Simulation summary

When a Cl atom (no bond to the surface; accepting 4 H bonds from O) of reacted Si2Cl6 (split into Cl5Si2 (on O) and Cl (with no bond to the surface)) on amorphous HfO2 with 6.7 OH per nm² (coverage 0.84 per nm²) is calculated with r2SCAN+rVV10 (remark: one small patch, and a learned potential made the glass; other products may be lower), the shortest hydrogen-bond length from H to its acceptor (accepted from O) is 1.98 Å and the height above the adsorbate-free surface's top heavy atom is 0.0 Å.